[PBEsol+DMFT] monoclinic Ir7CoMn4 (space group C2, monoclinic) (remark: not the ground state): max. long-lived d moment (PM state) = 1.493 μ_B, largest instantaneous d-shell magnetic moment = 2.503 μ_B, quasiparticle mass enhancement = 2.231
[DFT-LDA] bixbyite nickelic oxide: density of states N(E) averaged over approximately EF ± 0.4 eV = 0.663 states/eV per atom, maximum site-projected spin moment = 0.000 μ_B
[r²SCAN] hexagonal SrCu4CS (space group P-6m2, hexagonal): computed electronic band gap = 0.00 eV
[rev-vdW-DF2] trigonal Ge2Bi2S5 (space group P-3m1, trigonal), +2.4% (0001) biaxial strain: volume = 23.9 Å3/atom